Relaxed structures from a DFT study of these cases:
- a C dangling bond (backed by three Si) with added OH near the interface of Al2O3 on 4H-SiC(0001)
- a C dangling bond (backed by three Si) near the interface of Al2O3 on 4H-SiC(0001)

They can include metastable forms and reference structures, such as a clean host or a free molecule. Learned potentials proposed many of the starting structures, and made any amorphous part.

A periodic cell (Al50C75H4O82Si75), relaxed in r2SCAN:
286
Lattice="11.0974 0 0 -0.4268 11.0892 0 0.2194 0.2714 24.2736" pbc="T T T"
C 8.164 0.789 0.108
C 4.292 4.412 0.136
C 10.319 3.069 0.222
C 7.318 3.728 0.22
C 0.424 8.18 0.194
C 5.578 9.614 0.206
C 0.065 0.084 0.281
C 5.179 1.463 0.307
C 2.246 2.291 0.27
C 6.486 6.663 0.254
C 3.426 7.489 0.289
C 8.671 8.914 0.269
C 2.572 10.426 0.348
C 1.284 5.215 0.378
C 9.454 5.966 0.433
Si 6.501 0.234 0.838
Si 8.595 2.508 0.794
Si 5.61 3.254 0.822
Si 4.743 6.166 0.759
Si 6.886 8.393 0.814
Si 8.984 10.677 0.833
Si 0.449 1.849 0.873
Si 2.65 4.032 0.937
Si 7.723 5.437 0.908
Si 1.697 6.993 0.869
Si 3.924 9.17 0.928
Si 0.857 9.848 0.906
Si 3.493 1.041 0.991
Si 9.903 7.686 0.988
Si 10.701 4.731 1.063
C 6.471 0.282 2.744
C 8.599 2.508 2.728
C 5.599 3.243 2.737
C 4.733 6.206 2.704
C 6.906 8.43 2.731
C 9.028 10.664 2.741
C 3.47 1.044 2.827
C 0.503 1.794 2.759
C 2.617 4 2.804
C 7.728 5.456 2.795
C 1.744 6.953 2.776
C 9.874 7.693 2.844
C 3.887 9.186 2.794
C 0.897 9.907 2.785
C 10.712 4.728 2.889
Si 1.753 0.541 3.419
Si 9.868 1.294 3.39
Si 6.892 2.016 3.372
Si 3.91 2.778 3.428
Si 8.991 4.222 3.44
Si 6.014 4.977 3.386
Si 3.043 5.738 3.402
Si 8.155 7.188 3.417
Si 5.185 7.928 3.37
Si 2.181 8.673 3.421
Si 10.287 9.426 3.426
Si 7.321 10.15 3.388
Si 4.345 10.893 3.422
Si 0.916 3.504 3.452
Si 0.055 6.466 3.466
C 1.757 0.543 5.304
C 9.872 1.292 5.291
C 6.881 2.021 5.279
C 3.9 2.768 5.312
C 0.913 3.499 5.328
C 9.005 4.234 5.324
C 6.018 4.983 5.287
C 3.041 5.727 5.301
C 0.055 6.462 5.34
C 8.156 7.197 5.309
C 5.176 7.935 5.278
C 2.185 8.675 5.31
C 10.293 9.427 5.31
C 7.313 10.152 5.286
C 4.325 10.896 5.305
Si 6.46 0.295 5.92
Si 3.468 1.039 5.928
Si 0.48 1.774 5.938
Si 8.579 2.513 5.934
Si 5.611 3.26 5.926
Si 2.62 4.002 5.941
Si 10.719 4.732 5.95
Si 7.725 5.473 5.935
Si 4.748 6.216 5.929
Si 9.863 7.698 5.94
Si 6.878 8.43 5.929
Si 3.898 9.167 5.93
Si 0.905 9.906 5.937
Si 9.013 10.655 5.927
Si 1.763 6.951 5.951
C 6.449 0.293 7.804
C 3.466 1.04 7.808
C 0.482 1.772 7.819
C 8.573 2.515 7.823
C 5.612 3.266 7.812
C 2.617 3.999 7.826
C 10.719 4.732 7.831
C 7.734 5.481 7.818
C 4.749 6.219 7.82
C 1.763 6.945 7.835
C 9.866 7.701 7.815
C 6.872 8.434 7.817
C 3.894 9.17 7.822
C 0.909 9.9 7.818
C 9.01 10.656 7.809
Si 8.144 0.785 8.447
Si 5.179 1.537 8.43
Si 2.193 2.272 8.448
Si 10.286 2.999 8.444
Si 10.726 11.129 8.443
Si 7.31 3.773 8.473
Si 4.329 4.492 8.452
Si 1.33 5.221 8.47
Si 9.439 5.982 8.459
Si 6.458 6.706 8.468
Si 3.468 7.447 8.467
Si 0.476 8.173 8.462
Si 8.58 8.929 8.451
Si 5.598 9.662 8.471
Si 2.612 10.406 8.454
C 8.125 0.779 10.339
C 5.175 1.549 10.297
C 10.275 2.987 10.323
C 4.325 4.487 10.348
C 9.453 5.999 10.331
C 8.575 8.936 10.328
C 10.731 11.115 10.325
C 2.197 2.277 10.352
C 7.317 3.792 10.395
C 1.324 5.205 10.376
C 6.462 6.705 10.354
C 3.458 7.446 10.367
C 0.484 8.161 10.356
C 5.587 9.663 10.381
C 2.61 10.417 10.351
Si 3.484 1.055 10.947
Si 0.477 1.761 10.909
Si 8.562 2.499 10.905
Si 9.003 10.653 10.923
Si 6.411 0.306 10.986
Si 5.609 3.26 10.952
Si 2.619 3.998 10.955
Si 10.684 4.725 10.963
Si 4.761 6.218 10.963
Si 1.754 6.919 10.98
Si 9.858 7.721 10.978
Si 6.873 8.427 11.01
Si 3.88 9.172 10.979
Si 0.912 9.881 10.961
Si 7.78 5.544 11.056
H 0.501 1.722 12.384
O 10.558 4.66 12.548
H 4.727 6.186 12.455
O 6.207 0.411 12.624
O 3.607 1.131 12.613
O 8.461 2.413 12.562
O 5.573 3.162 12.622
O 2.744 4.003 12.631
O 1.842 6.873 12.645
O 9.753 7.899 12.631
O 6.91 8.308 12.608
O 3.764 9.281 12.628
O 0.907 9.691 12.606
O 9.094 10.731 12.556
O 7.984 5.727 12.684
Al 4.271 10.876 13.527
Al 3.921 2.832 13.59
Al 8.107 7.449 13.574
Al 6.898 2.285 13.701
Al 9.356 4.09 13.7
Al 2.039 8.505 13.687
Al 10.183 9.434 13.717
Al 9.583 1.045 13.766
Al 2.557 5.433 13.927
O 10.335 2.621 14.18
O 10.514 11.132 14.42
O 7.974 0.997 14.596
O 5.045 1.808 14.612
O 7.728 3.726 14.561
O 8.704 8.912 14.634
O 2.742 10.174 14.62
O 3.889 4.352 14.729
O 2.908 7.099 14.734
O 2.083 1.736 14.801
O 0.496 8.763 14.783
O 1.246 4.595 14.943
Al 1.137 11.094 14.853
Al 0.74 2.837 15.057
O 9.72 5.223 15.107
O 5.218 10.352 15.103
O 7.601 6.835 15.245
Al 7.836 5.126 15.692
Al 6.69 11.155 15.772
Al 0.126 5.539 15.961
Al 3.884 9.596 16.07
Al 8.144 8.373 16.246
Al 4.735 1.425 16.295
Al 4.409 4.408 16.407
Al 2.855 7.175 16.498
O 6.201 4.4 16.574
O 0.995 6.911 16.63
Al 0.403 8.646 16.618
O 0.657 10.706 16.615
O 11.093 2.407 16.663
O 6.412 1.405 16.819
O 4.538 7.984 16.871
O 2.34 8.904 16.863
O 7.36 10.006 16.924
O 3.562 11.107 17.038
O 9.721 8.514 17.12
O 4.038 2.806 17.176
O 8.684 4.913 17.349
O 3.223 5.536 17.261
Al 7.001 3.002 17.482
Al 0.317 0.944 17.572
O 0.26 4.766 17.611
Al 10.025 3.548 17.694
O 7.246 7.421 17.749
O 8.626 2.426 17.831
Al 2.012 10.496 17.834
Al 5.588 7.749 18.289
O 1.926 1.139 18.373
Al 1.811 5.219 18.39
Al 8.408 6.276 18.444
O 0.558 9 18.629
O 10.243 0.21 18.667
Al 3.304 2.21 18.679
Al 7.087 10.297 18.694
Al 9.876 8.882 18.935
O 5.513 9.486 18.962
O 6.381 3.44 19.074
O 2.293 3.609 19.205
Al 9.138 1.482 19.34
O 10.501 2.775 19.294
O 9.705 7.081 19.348
O 2.685 10.041 19.367
O 7.384 0.816 19.511
O 4.605 1.27 19.611
O 5.284 6.413 19.584
O 8.204 9.304 19.586
O 1.671 6.465 19.676
Al 4.291 10.533 19.749
Al 1.783 8.44 19.825
O 7.925 5.452 19.904
Al 0.925 2.889 20.106
Al 6.217 4.906 20.126
Al 6.053 2.2 20.304
O 3.368 8.17 20.615
Al 9.351 6.248 20.925
O 1.305 1.337 20.97
O 4.973 3.555 21.043
O 10.184 9.58 20.962
Al 4.408 6.941 21.106
O 9.543 1.103 21.18
O 0.684 4.191 21.232
Al 10.584 11.272 21.29
Al 1.494 5.838 21.428
Al 8.469 9.201 21.395
O 1.346 9.119 21.526
O 4.467 10.334 21.511
O 7.362 2.46 21.651
O 3.341 5.609 21.696
O 10.991 6.846 21.696
O 8.307 7.444 21.744
O 5.736 7.928 21.87
O 9.262 4.733 22.049
O 6.492 5.267 21.959
Al 3.005 9.324 22.049
O 7.23 10.379 21.955
Al 8.181 0.989 22.346
Al 7.667 4.014 22.522
Al 4.092 4.148 22.466
Al -0.045 8.499 22.486
Al 5.736 9.617 22.513
Al 2.058 1.18 22.573
Al 6.903 6.859 22.603
Al 10.829 4.246 22.748
H 4.809 0.826 22.885
O 2.747 2.75 23.005
O 0.469 0.489 23.06
O 5.36 1.596 23.103
O 3.535 8.068 23.145
O 9.366 9.229 23.129
O 2.662 10.899 23.102
O 1.179 5.289 23.24
H 9.722 6.286 23.619

A periodic cell (Al50C75H4O82Si75), relaxed in r2SCAN:
286
Lattice="11.0974 0 0 -0.4268 11.0892 0 0.2194 0.2714 24.2736" pbc="T T T"
C 8.152 0.781 0.114
C 10.306 3.063 0.208
C 7.291 3.728 0.189
C 4.257 4.429 0.153
C 6.464 6.644 0.21
C 0.414 8.191 0.202
C 5.556 9.625 0.167
C 0.03 0.071 0.298
C 3.411 7.495 0.271
C 8.654 8.896 0.258
C 2.551 10.448 0.276
C 5.126 1.446 0.361
C 2.204 2.321 0.373
C 1.273 5.217 0.371
C 9.437 5.961 0.419
Si 8.585 2.505 0.779
Si 5.581 3.252 0.795
Si 4.72 6.173 0.756
Si 6.871 8.385 0.786
Si 6.497 0.236 0.853
Si 0.439 1.824 0.869
Si 7.708 5.432 0.889
Si 1.681 6.998 0.857
Si 3.893 9.186 0.899
Si 0.843 9.874 0.892
Si 8.976 10.665 0.86
Si 3.428 1.038 1.032
Si 2.62 4.039 0.998
Si 10.684 4.722 1.043
Si 9.891 7.68 0.984
C 6.451 0.273 2.748
C 8.577 2.504 2.717
C 5.574 3.231 2.719
C 4.715 6.204 2.698
C 6.881 8.42 2.709
C 0.469 1.784 2.771
C 2.598 4.006 2.844
C 7.708 5.449 2.778
C 1.73 6.949 2.769
C 9.858 7.685 2.839
C 3.867 9.186 2.774
C 0.885 9.904 2.783
C 8.995 10.647 2.76
C 3.434 1.029 2.859
C 10.697 4.722 2.876
Si 1.719 0.534 3.434
Si 9.846 1.285 3.391
Si 6.873 2.011 3.364
Si 3.887 2.768 3.435
Si 8.976 4.216 3.426
Si 5.994 4.969 3.373
Si 3.026 5.741 3.412
Si 8.136 7.182 3.402
Si 5.163 7.926 3.357
Si 2.162 8.672 3.412
Si 10.273 9.419 3.422
Si 7.298 10.137 3.391
Si 4.319 10.886 3.425
Si 0.889 3.492 3.457
Si 0.039 6.459 3.457
C 1.735 0.537 5.317
C 9.851 1.285 5.293
C 6.864 2.014 5.274
C 3.885 2.76 5.316
C 0.894 3.492 5.333
C 8.989 4.228 5.314
C 6.001 4.975 5.277
C 3.027 5.726 5.306
C 0.04 6.455 5.334
C 8.138 7.192 5.296
C 5.159 7.93 5.269
C 2.171 8.671 5.306
C 10.279 9.42 5.308
C 7.292 10.142 5.287
C 4.309 10.888 5.307
Si 6.443 0.288 5.919
Si 3.45 1.031 5.931
Si 0.46 1.768 5.943
Si 8.563 2.507 5.928
Si 5.595 3.253 5.922
Si 2.604 3.996 5.939
Si 10.703 4.726 5.946
Si 7.71 5.468 5.922
Si 4.735 6.211 5.923
Si 1.748 6.948 5.947
Si 9.848 7.692 5.93
Si 6.861 8.422 5.923
Si 3.882 9.16 5.927
Si 0.89 9.899 5.938
Si 8.996 10.648 5.924
C 6.436 0.287 7.803
C 3.453 1.034 7.812
C 0.469 1.767 7.824
C 8.561 2.509 7.817
C 5.6 3.26 7.808
C 2.606 3.992 7.824
C 10.706 4.726 7.827
C 7.722 5.476 7.806
C 4.739 6.213 7.814
C 1.75 6.94 7.829
C 9.852 7.696 7.807
C 6.86 8.425 7.811
C 3.88 9.164 7.821
C 0.898 9.893 7.82
C 8.996 10.65 7.808
Si 8.131 0.78 8.445
Si 5.167 1.531 8.431
Si 10.273 2.993 8.443
Si 4.317 4.486 8.446
Si 9.428 5.977 8.447
Si 8.567 8.923 8.445
Si 10.713 11.123 8.441
Si 2.182 2.267 8.453
Si 7.301 3.768 8.461
Si 1.321 5.214 8.463
Si 6.449 6.699 8.462
Si 3.456 7.439 8.46
Si 0.464 8.166 8.456
Si 5.586 9.652 8.465
Si 2.601 10.402 8.457
C 8.112 0.776 10.34
C 5.169 1.545 10.302
C 10.263 2.981 10.323
C 4.319 4.481 10.342
C 9.448 5.995 10.318
C 6.458 6.696 10.35
C 0.475 8.155 10.348
C 8.566 8.932 10.323
C 10.72 11.11 10.323
C 2.191 2.273 10.363
C 7.312 3.791 10.377
C 1.323 5.199 10.366
C 3.448 7.436 10.358
C 5.577 9.648 10.371
C 2.602 10.415 10.36
Si 0.467 1.756 10.909
Si 8.546 2.499 10.905
Si 5.611 3.26 10.937
Si 10.684 4.723 10.945
Si 8.99 10.651 10.919
Si 6.398 0.289 10.985
Si 3.481 1.057 10.964
Si 2.617 3.997 10.958
Si 7.78 5.535 11.042
Si 4.755 6.212 10.956
Si 1.744 6.913 10.975
Si 9.851 7.716 10.967
Si 6.867 8.417 11.006
Si 3.869 9.158 10.967
Si 0.899 9.875 10.955
H 0.495 1.711 12.383
H 4.721 6.185 12.448
O 10.587 4.675 12.528
O 6.178 0.341 12.614
O 3.627 1.144 12.639
O 8.429 2.446 12.564
O 5.594 3.187 12.608
O 2.766 4.014 12.638
O 1.832 6.869 12.639
O 9.749 7.898 12.621
O 6.909 8.285 12.605
O 3.745 9.25 12.621
O 0.884 9.677 12.599
O 9.077 10.741 12.552
O 8.008 5.699 12.673
Al 4.253 10.829 13.487
Al 3.981 2.885 13.586
Al 8.123 7.441 13.564
Al 9.354 4.135 13.661
Al 2.014 8.498 13.681
Al 10.188 9.449 13.697
Al 9.577 1.064 13.754
Al 6.905 2.374 13.759
Al 2.56 5.441 13.931
O 10.328 2.646 14.134
O 10.514 11.148 14.398
O 7.971 1.038 14.604
O 5.136 1.943 14.645
O 7.743 3.782 14.594
O 8.711 8.929 14.617
O 2.724 10.176 14.604
O 3.934 4.4 14.738
O 2.892 7.107 14.727
O 2.07 1.749 14.84
O 0.481 8.763 14.784
Al 1.124 11.118 14.876
Al 0.715 2.845 15.042
O 1.265 4.591 14.956
O 9.764 5.264 15.042
O 5.177 10.448 15.126
O 7.622 6.84 15.238
Al 7.938 5.155 15.731
Al 6.699 11.183 15.773
Al 0.136 5.529 15.975
Al 3.846 9.632 16.065
Al 8.158 8.4 16.218
Al 4.762 1.408 16.27
Al 4.459 4.42 16.42
Al 2.858 7.185 16.486
O 10.992 2.417 16.622
O 0.996 6.912 16.637
Al 0.393 8.64 16.61
O 0.624 10.738 16.615
O 6.257 4.405 16.742
O 4.551 8.02 16.818
O 6.428 1.399 16.886
O 2.334 8.909 16.853
O 7.378 10.02 16.898
O 3.507 11.138 17.028
O 9.717 8.468 17.146
O 4.085 2.804 17.162
O 8.902 5.083 17.31
O 3.27 5.559 17.266
Al 0.272 0.998 17.595
O 0.349 4.735 17.632
Al 6.889 2.964 17.677
Al 10.066 3.585 17.745
O 7.308 7.46 17.714
Al 1.95 10.484 17.852
O 8.568 2.639 18.079
Al 5.644 7.794 18.197
Al 8.677 6.506 18.347
O 1.892 1.141 18.391
Al 1.883 5.199 18.404
O 9.707 11.213 18.546
Al 3.316 2.164 18.621
O 0.597 9.09 18.596
Al 7.136 10.318 18.681
O 5.557 9.489 18.902
Al 9.918 9.113 18.968
O 10.693 2.584 19.203
O 2.385 3.601 19.197
O 6.191 3.492 19.317
Al 9.172 1.454 19.387
O 9.847 7.265 19.421
O 2.69 10.047 19.366
O 7.426 0.807 19.522
O 4.634 1.192 19.51
O 5.367 6.467 19.493
O 8.208 9.308 19.607
O 8.157 5.528 19.748
O 1.69 6.472 19.669
Al 4.318 10.468 19.694
Al 1.799 8.427 19.8
Al 6.496 5.14 19.917
Al 1.054 2.837 20.126
Al 5.877 2.156 20.47
O 3.424 8.176 20.553
Al 9.435 6.297 20.91
Al 4.427 6.911 21.02
O 10.226 9.721 20.967
O 1.576 1.386 21.087
O 9.635 1.184 21.194
O 0.673 4.197 21.17
O 4.331 2.802 21.399
Al 1.481 5.845 21.415
Al 8.53 9.195 21.399
Al 11.187 0.298 21.49
O 1.368 8.997 21.497
O 4.501 10.33 21.473
O 3.38 5.558 21.6
O 7.228 2.377 21.737
O 8.278 7.403 21.693
O 6.454 5.159 21.758
O 11 6.832 21.753
O 5.735 7.868 21.832
O 9.249 4.698 22.007
Al 3.001 9.317 22.033
O 7.268 10.358 21.957
Al 3.153 1.469 22.146
Al 8.251 0.954 22.349
Al 7.661 3.968 22.493
Al -0.024 8.53 22.518
Al 5.771 9.554 22.466
Al 3.888 4.14 22.575
Al 6.891 6.779 22.553
Al 10.84 4.203 22.718
O 2.618 10.898 23.024
O 3.538 8.051 23.119
O 9.343 9.117 23.121
O 0.283 0.296 23.155
H 5.171 0.388 23.206
O 5.112 1.356 23.193
O 2.653 2.814 23.185
O 1.234 5.237 23.215
H 9.715 6.284 23.606

A periodic cell (Al50C75H4O82Si75), relaxed in r2SCAN:
286
Lattice="11.0974 0 0 -0.4268 11.0892 0 0.2194 0.2714 24.2736" pbc="T T T"
C 8.15 0.781 0.109
C 4.265 4.411 0.149
C 10.308 3.062 0.218
C 7.302 3.727 0.198
C 6.474 6.644 0.233
C 0.42 8.179 0.201
C 5.572 9.6 0.21
C 0.057 0.081 0.301
C 5.174 1.438 0.312
C 2.221 2.286 0.322
C 3.417 7.487 0.289
C 8.667 8.907 0.261
C 1.274 5.208 0.38
C 9.445 5.96 0.429
C 2.567 10.42 0.351
Si 8.581 2.502 0.784
Si 5.593 3.242 0.802
Si 4.729 6.159 0.759
Si 6.879 8.379 0.803
Si 8.973 10.671 0.834
Si 6.493 0.219 0.854
Si 0.435 1.845 0.897
Si 7.713 5.428 0.899
Si 1.69 6.986 0.869
Si 3.918 9.164 0.933
Si 0.853 9.845 0.915
Si 3.483 1.034 1.003
Si 2.633 4.028 0.967
Si 9.896 7.679 0.986
Si 10.69 4.723 1.059
C 8.588 2.502 2.723
C 5.589 3.231 2.726
C 4.725 6.2 2.703
C 6.901 8.417 2.724
C 9.02 10.655 2.742
C 6.467 0.269 2.755
C 3.464 1.035 2.837
C 0.489 1.788 2.776
C 2.608 3.995 2.823
C 7.72 5.447 2.788
C 1.738 6.946 2.776
C 9.867 7.686 2.842
C 3.881 9.179 2.798
C 0.892 9.901 2.791
C 10.704 4.721 2.887
Si 1.745 0.535 3.426
Si 9.856 1.287 3.394
Si 6.883 2.007 3.37
Si 3.904 2.77 3.432
Si 8.983 4.214 3.436
Si 6.006 4.967 3.38
Si 3.037 5.734 3.408
Si 8.148 7.178 3.413
Si 5.18 7.92 3.369
Si 2.175 8.665 3.424
Si 10.28 9.419 3.427
Si 7.316 10.137 3.391
Si 4.339 10.884 3.429
Si 0.904 3.499 3.461
Si 0.048 6.459 3.465
C 1.75 0.538 5.309
C 9.863 1.285 5.294
C 6.874 2.014 5.278
C 3.894 2.761 5.315
C 0.905 3.493 5.334
C 8.998 4.227 5.321
C 6.011 4.974 5.283
C 3.035 5.722 5.304
C 0.048 6.455 5.339
C 8.15 7.189 5.305
C 5.171 7.928 5.277
C 2.179 8.669 5.312
C 10.287 9.42 5.31
C 7.308 10.142 5.287
C 4.319 10.888 5.31
Si 6.455 0.288 5.921
Si 3.462 1.032 5.932
Si 0.472 1.768 5.942
Si 8.572 2.506 5.934
Si 5.605 3.253 5.926
Si 2.614 3.995 5.943
Si 7.718 5.466 5.931
Si 4.743 6.209 5.928
Si 9.857 7.691 5.938
Si 6.873 8.422 5.929
Si 3.892 9.159 5.931
Si 0.899 9.899 5.939
Si 9.006 10.648 5.929
Si 10.711 4.725 5.951
Si 1.757 6.945 5.951
C 6.444 0.286 7.805
C 3.46 1.034 7.811
C 0.476 1.766 7.822
C 8.567 2.509 7.822
C 5.607 3.259 7.811
C 2.612 3.993 7.826
C 10.713 4.726 7.83
C 7.729 5.475 7.813
C 4.744 6.212 7.818
C 1.757 6.939 7.833
C 9.86 7.696 7.812
C 6.868 8.426 7.816
C 3.887 9.163 7.823
C 0.904 9.894 7.819
C 9.004 10.65 7.811
Si 8.138 0.779 8.448
Si 5.173 1.531 8.432
Si 10.28 2.993 8.445
Si 10.72 11.124 8.444
Si 2.188 2.267 8.452
Si 7.306 3.767 8.469
Si 4.324 4.486 8.451
Si 1.325 5.214 8.468
Si 9.434 5.976 8.454
Si 6.454 6.699 8.467
Si 3.463 7.439 8.465
Si 0.47 8.167 8.459
Si 8.574 8.924 8.45
Si 5.593 9.654 8.469
Si 2.607 10.401 8.456
C 8.117 0.775 10.341
C 5.171 1.545 10.3
C 10.268 2.982 10.324
C 4.322 4.481 10.346
C 9.45 5.995 10.325
C 8.57 8.933 10.326
C 10.725 11.111 10.325
C 2.193 2.273 10.358
C 7.313 3.789 10.387
C 1.323 5.199 10.371
C 6.46 6.698 10.353
C 3.453 7.437 10.362
C 0.479 8.156 10.352
C 5.581 9.652 10.375
C 2.606 10.414 10.356
Si 0.471 1.757 10.911
Si 8.552 2.496 10.908
Si 5.609 3.258 10.946
Si 8.995 10.651 10.923
Si 6.402 0.294 10.986
Si 3.482 1.054 10.957
Si 2.617 3.995 10.957
Si 10.684 4.722 10.955
Si 4.758 6.212 10.96
Si 1.748 6.914 10.977
Si 9.854 7.717 10.973
Si 6.869 8.42 11.008
Si 3.873 9.161 10.972
Si 0.905 9.876 10.957
Si 7.78 5.538 11.05
H 0.498 1.717 12.386
O 10.572 4.667 12.538
H 4.724 6.184 12.452
O 6.186 0.368 12.618
O 3.615 1.135 12.627
O 8.441 2.428 12.566
O 5.579 3.175 12.615
O 2.751 4.009 12.634
O 1.835 6.87 12.641
O 9.751 7.899 12.625
O 6.908 8.295 12.606
O 3.75 9.261 12.623
O 0.891 9.683 12.6
O 9.082 10.739 12.556
O 7.998 5.714 12.678
Al 4.259 10.843 13.503
Al 3.942 2.86 13.591
Al 8.116 7.448 13.57
Al 6.895 2.342 13.739
Al 9.351 4.121 13.683
Al 2.021 8.503 13.684
Al 10.186 9.447 13.704
Al 9.573 1.061 13.762
Al 2.555 5.443 13.928
O 10.326 2.64 14.162
O 10.517 11.148 14.405
O 7.962 1.026 14.602
O 5.085 1.889 14.633
O 7.731 3.765 14.575
O 8.708 8.927 14.62
O 2.725 10.179 14.606
O 3.906 4.385 14.732
O 2.892 7.109 14.731
O 2.08 1.758 14.818
O 0.482 8.761 14.78
O 1.252 4.601 14.948
Al 1.133 11.121 14.862
Al 0.724 2.85 15.052
O 9.738 5.253 15.072
O 5.188 10.396 15.107
O 7.608 6.847 15.241
Al 7.874 5.147 15.717
Al 6.674 11.18 15.771
Al 0.127 5.546 15.962
Al 3.855 9.624 16.068
Al 8.146 8.404 16.226
Al 4.72 1.434 16.286
Al 4.425 4.426 16.414
Al 2.852 7.189 16.492
O 11.045 2.417 16.647
O 6.223 4.408 16.645
O 0.989 6.921 16.638
Al 0.397 8.655 16.608
O 0.642 10.732 16.609
O 4.539 8.012 16.84
O 6.391 1.403 16.852
O 2.33 8.913 16.855
O 7.361 10.024 16.901
O 3.515 11.133 17.026
O 9.718 8.521 17.13
O 4.046 2.823 17.18
O 8.793 5.03 17.328
O 3.239 5.558 17.264
Al 0.294 0.97 17.576
Al 6.919 2.982 17.576
O 0.292 4.76 17.613
Al 10.024 3.581 17.706
O 7.278 7.463 17.727
O 8.579 2.533 17.901
Al 1.974 10.493 17.855
Al 5.614 7.797 18.237
O 1.899 1.151 18.393
Al 1.83 5.225 18.39
Al 8.575 6.435 18.38
O 0.583 9.086 18.615
O 9.765 11.261 18.617
Al 3.3 2.209 18.672
Al 7.095 10.316 18.677
Al 9.893 9.044 18.943
O 5.518 9.505 18.929
O 6.313 3.507 19.186
O 2.305 3.618 19.2
Al 9.116 1.479 19.343
O 10.54 2.713 19.257
O 9.798 7.219 19.384
O 2.708 10.045 19.366
O 7.406 0.808 19.487
O 5.331 6.467 19.537
O 4.615 1.272 19.567
O 8.189 9.314 19.588
O 1.662 6.478 19.667
Al 4.311 10.552 19.731
O 8.082 5.536 19.812
Al 1.783 8.454 19.818
Al 6.412 5.09 19.99
Al 0.944 2.884 20.095
Al 5.908 2.281 20.434
O 3.361 8.154 20.61
Al 9.409 6.305 20.914
O 1.296 1.342 20.989
O 10.179 9.638 20.951
Al 4.414 6.927 21.072
O 9.523 1.134 21.194
O 4.744 3.333 21.229
O 0.671 4.199 21.209
Al 1.494 5.846 21.419
Al 8.47 9.207 21.387
Al 10.561 11.312 21.354
O 1.346 9.128 21.522
O 4.473 10.319 21.493
O 7.325 2.466 21.657
O 3.332 5.62 21.682
O 11.013 6.859 21.724
O 8.306 7.446 21.739
O 6.502 5.251 21.825
O 5.728 7.909 21.861
O 9.258 4.75 22.034
Al 3.013 9.317 22.034
O 7.225 10.369 21.96
Al 8.136 0.987 22.344
Al 7.661 4.016 22.496
Al 3.972 4.142 22.519
Al -0.029 8.514 22.504
Al 5.73 9.605 22.513
Al 2.07 1.169 22.573
Al 6.898 6.835 22.577
Al 10.823 4.238 22.737
H 4.79 0.748 22.927
O 0.479 0.49 23.084
O 5.423 1.455 23.125
O 2.689 2.738 23.073
O 9.375 9.231 23.121
O 2.674 10.893 23.102
O 1.193 5.259 23.235
O 3.534 8.08 23.151
H 9.716 6.28 23.615
